When Lu3InO4F4 (#1) is calculated with r2SCAN, the crystallographic density Dx is 8.199 g/cc, the average nearest-neighbour interatomic distance is 2.183 Å, the lattice parameter a is 5.391 Å, the b lattice parameter is 5.408 Å, the unit-cell parameter c is 5.490 Å and the mean bond length at the In site for 7-fold coordination is 2.231 Å.

When SnHgSeTe (#26) is calculated with rVV10, the crystallographic density Dx is 7.367 g/cc, the average nearest-neighbour interatomic distance is 2.878 Å, the lattice parameter a is 4.427 Å, the b lattice parameter is 4.421 Å and the unit-cell parameter c is 12.11 Å.

When Cs2Ag2ThS4 (#12) is calculated with r2SCAN, the crystallographic density Dx is 5.483 g/cc, the average nearest-neighbour interatomic distance is 2.819 Å, the lattice parameter a is 15.40 Å, the b lattice parameter is 4.249 Å, the unit-cell parameter c is 8.238 Å and the lattice angle β of the conventional cell is 108.9 degrees.

We ran rVV10 on ordered Hf0.25Zr0.75S0.75Se1.25 (#156) and found that its crystallographic density Dx is 5.253 g/cc, its average nearest-neighbour interatomic distance is 2.651 Å, its lattice parameter a is 3.769 Å, its unit-cell parameter c is 24.24 Å and its mean bond length between the Zr site and its 6 nearest neighbours is 2.676 Å.

We ran r2SCAN on HgInPS (#160) and found that its crystallographic density Dx is 6.078 g/cc, its average nearest-neighbour interatomic distance is 2.490 Å, its lattice parameter a is 4.174 Å, its unit-cell parameter c is 20.56 Å and its mean bond length between the S site and its 4 nearest neighbours is 2.605 Å.

When ScAgSi (#187) is calculated with PBEsol, the crystallographic density Dx is 5.902 g/cc, the average nearest-neighbour interatomic distance is 2.651 Å, the lattice parameter a is 4.333 Å, the unit-cell parameter c is 3.131 Å and the mean bond length between the Si site and its 3 nearest neighbours is 2.502 Å.

We ran HSE06 on SrMgTi2SnO8 (Cm) and found that its crystallographic density Dx is 4.617 g/cc, its average nearest-neighbour interatomic distance is 1.994 Å, its lattice parameter a is 10.95 Å, its b lattice parameter is 6.080 Å, its unit-cell parameter c is 5.231 Å and its lattice angle β of the conventional cell is 110.3 degrees.

We ran r2SCAN on MgLuNO (Pmma) and found that its crystallographic density Dx is 7.013 g/cc, its average nearest-neighbour interatomic distance is 2.074 Å, its lattice parameter a is 4.614 Å, its b lattice parameter is 3.828 Å, its unit-cell parameter c is 6.148 Å and its mean bond length between the Lu site and its 4 nearest neighbours is 2.212 Å.

When PdGeS2Se (C2/m) is calculated with r²SCAN+rVV10, the crystallographic density Dx is 4.772 g/cc, the average nearest-neighbour interatomic distance is 2.284 Å, the lattice parameter a is 14.32 Å, the b lattice parameter is 3.502 Å, the unit-cell parameter c is 9.366 Å and the lattice angle β of the conventional cell is 107.4 degrees.

When AuGeBi (P3m1) is calculated with PBEsol, the crystallographic density Dx is 11.38 g/cc, the average nearest-neighbour interatomic distance is 2.676 Å, the lattice parameter a is 4.142 Å, the unit-cell parameter c is 4.701 Å and the mean bond length between the Bi site and its 6 nearest neighbours is 3.048 Å.

We ran r²SCAN+D3(BJ) on ClI (#14) and found that its crystallographic density Dx is 3.455 g/cc, its average nearest-neighbour interatomic distance is 2.392 Å, its lattice parameter a is 7.770 Å, its b lattice parameter is 5.566 Å, its unit-cell parameter c is 7.806 Å and its lattice angle β of the conventional cell is 112.4 degrees. As measured, ClI (β, P21/c) has a density of 3.66 g/cm³ (273 K).

When Ca2Os2Si2C (#12) is calculated with r2SCAN, the crystallographic density Dx is 7.209 g/cc, the average nearest-neighbour interatomic distance is 2.254 Å, the lattice parameter a is 10.95 Å, the b lattice parameter is 4.078 Å, the unit-cell parameter c is 7.119 Å and the lattice angle β of the conventional cell is 130.0 degrees.

We ran PBEsol on CsPN2 (#227) and found that its crystallographic density Dx is 5.816 g/cc, its average nearest-neighbour interatomic distance is 2.021 Å, its lattice parameter a is 7.596 Å and its mean bond length between the Cs site and its 20 nearest neighbours is 3.205 Å.

When Mg4ZnSe5 (R3m) is calculated with HSE06, the crystallographic density Dx is 3.599 g/cc, the average nearest-neighbour interatomic distance is 2.542 Å, the lattice parameter a is 4.171 Å, the unit-cell parameter c is 51.21 Å and the mean bond length between the Se site and its 4 nearest neighbours is 2.557 Å.

We ran r2SCAN on strontium indium sulfide (SrIn2S4) (#97) and found that its crystallographic density Dx is 4.021 g/cc, its average nearest-neighbour interatomic distance is 2.588 Å, its lattice parameter a is 7.531 Å, its unit-cell parameter c is 6.488 Å and its mean bond length between the In site and its 4 nearest neighbours is 2.484 Å.

We ran r2SCAN on K2LaBiS4 (#10) and found that its crystallographic density Dx is 4.078 g/cc, its average nearest-neighbour interatomic distance is 2.958 Å, its lattice parameter a is 7.287 Å, its b lattice parameter is 4.215 Å, its unit-cell parameter c is 7.739 Å and its lattice angle β of the conventional cell is 108.3 degrees.

We ran r2SCAN on TaZn2Sb (I-4m2) and found that its crystallographic density Dx is 10.62 g/cc, its average nearest-neighbour interatomic distance is 2.783 Å, its lattice parameter a is 3.935 Å, its unit-cell parameter c is 8.751 Å and its mean bond length between the Ta site and its 12 nearest neighbours is 2.889 Å.

When DyAu3Ga2 (P6/mmm) is calculated with PBEsol, the crystallographic density Dx is 12.89 g/cc, the average nearest-neighbour interatomic distance is 2.741 Å, the lattice parameter a is 5.673 Å, the unit-cell parameter c is 4.127 Å and the mean bond length between the Au site and its 8 nearest neighbours is 2.735 Å.

When Al3BiSb2O6 (#12) is calculated with PBEsol, the crystallographic density Dx is 6.660 g/cc, the average nearest-neighbour interatomic distance is 2.067 Å, the lattice parameter a is 5.254 Å, the b lattice parameter is 9.099 Å, the unit-cell parameter c is 6.794 Å and the lattice angle β of the conventional cell is 104.9 degrees.

When In4Al2As3Sb3 (#156) is calculated with r2SCAN, the crystallographic density Dx is 5.107 g/cc, the average nearest-neighbour interatomic distance is 2.635 Å, the lattice parameter a is 4.389 Å, the unit-cell parameter c is 21.50 Å and the mean bond length between the As site and its 4 nearest neighbours is 2.649 Å.

When Ba3As2Sb (#189) is calculated with r2SCAN, the crystallographic density Dx is 4.863 g/cc, the average nearest-neighbour interatomic distance is 3.035 Å, the lattice parameter a is 8.973 Å, the unit-cell parameter c is 6.696 Å and the mean first-shell distance at the Sb site is 2.822 Å.

We ran r2SCAN on Mo3VSi4 (#47) and found that its crystallographic density Dx is 6.762 g/cc, its average nearest-neighbour interatomic distance is 2.503 Å, its lattice parameter a is 3.269 Å, its b lattice parameter is 4.439 Å, its unit-cell parameter c is 7.635 Å and its mean bond length between the Mo site and its 12 nearest neighbours is 2.737 Å.

We ran r2SCAN on magnesium telluride (MgTe) (#225) and found that its crystallographic density Dx is 4.804 g/cc, its average nearest-neighbour interatomic distance is 2.972 Å, its lattice parameter a is 5.944 Å and its mean bond length at the Te site for 6-fold coordination is 2.972 Å. Experimentally, MgTe (hexagonal, P63mc) has a density of 3.86 g/cm³.

When ordered CdAs1.25P0.75 (#3) is calculated with r2SCAN, the crystallographic density Dx is 5.229 g/cc, the average nearest-neighbour interatomic distance is 2.435 Å, the lattice parameter a is 4.623 Å, the b lattice parameter is 8.144 Å, the unit-cell parameter c is 7.735 Å and the lattice angle β of the conventional cell is 90.29 degrees.

We ran PBEsol on HfRuVSi2 (#119) and found that its crystallographic density Dx is 8.570 g/cc, its average nearest-neighbour interatomic distance is 2.453 Å, its lattice parameter a is 3.801 Å, its unit-cell parameter c is 10.37 Å and its mean bond length between the V site and its 4 nearest neighbours is 2.392 Å.

We ran r2SCAN on ordered Ba2CuAs0.5P0.5 (#10) and found that its crystallographic density Dx is 4.321 g/cc, its average nearest-neighbour interatomic distance is 3.279 Å, its lattice parameter a is 8.147 Å, its b lattice parameter is 4.756 Å, its unit-cell parameter c is 8.241 Å and its lattice angle β of the conventional cell is 109.7 degrees.

We ran r2SCAN on W3NbC4 (#35) and found that its crystallographic density Dx is 13.46 g/cc, its average nearest-neighbour interatomic distance is 2.196 Å, its lattice parameter a is 5.690 Å, its b lattice parameter is 5.890 Å, its unit-cell parameter c is 5.097 Å and its mean bond length between the Nb site and its 6 nearest neighbours is 2.236 Å.

We ran r2SCAN on divanadium carbide (V2C) (#166) and found that its crystallographic density Dx is 5.749 g/cc, its average nearest-neighbour interatomic distance is 2.004 Å, its lattice parameter a is 2.920 Å, its unit-cell parameter c is 13.37 Å and its mean bond length between the V site and its 3 nearest neighbours is 2.004 Å. In the lab, V2C (hexagonal close-packed, P63/mmc) shows a density of 5.665 g/cm³.

We ran r2SCAN on Sc5Ru (#12) and found that its crystallographic density Dx is 4.067 g/cc, its average nearest-neighbour interatomic distance is 2.811 Å, its lattice parameter a is 11.21 Å, its b lattice parameter is 3.314 Å, its unit-cell parameter c is 7.709 Å and its lattice angle β of the conventional cell is 111.8 degrees.

We ran PBEsol on InAuSb2 (#156) and found that its crystallographic density Dx is 7.422 g/cc, its average nearest-neighbour interatomic distance is 2.694 Å, its lattice parameter a is 4.296 Å, its unit-cell parameter c is 7.774 Å and its mean bond length between the Au site and its 4 nearest neighbours is 2.667 Å.

When ScSeF (#63) is calculated with PBEsol, the crystallographic density Dx is 4.441 g/cc, the average nearest-neighbour interatomic distance is 2.282 Å, the lattice parameter a is 5.253 Å, the b lattice parameter is 10.70 Å, the unit-cell parameter c is 3.802 Å and the mean bond length between the Sc site and its 3 nearest neighbours is 2.148 Å.

We ran PBEsol on BiZnAsO (#166) and found that its crystallographic density Dx is 8.257 g/cc, its average nearest-neighbour interatomic distance is 2.387 Å, its lattice parameter a is 4.028 Å, its unit-cell parameter c is 31.36 Å and its mean bond length between the Bi site and its 4 nearest neighbours is 2.386 Å.